Simulation summary

DFT-HSE06 run on BN (F-43m), Re on B's site (remark: this charge state isn't settled) finished: closest rhenium–nitrogen distance, charge state +2 = 1.82 Å, displacement of Re from the lattice site in charge state +2 = 0.03 Å, closest rhenium–nitrogen distance, charge state +1 = 1.84 Å, displacement of Re from the lattice site in charge state +1 = 0.02 Å, closest rhenium–nitrogen distance, charge state 0 = 1.87 Å, displacement of Re from the lattice site in charge state 0 = 0.01 Å
DD-RSH-CAM run on Al₇BN₈ (Cm), point defect Re_B, chemically ordered alloy finished: closest rhenium–nitrogen distance, charge state +4 = 1.80 Å, displacement of Re from the lattice site in charge state +4 = 0.10 Å, closest rhenium–nitrogen distance, charge state +3 = 1.84 Å, displacement of Re from the lattice site in charge state +3 = 0.15 Å, closest rhenium–nitrogen distance, charge state +2 = 1.91 Å, displacement of Re from the lattice site in charge state +2 = 0.23 Å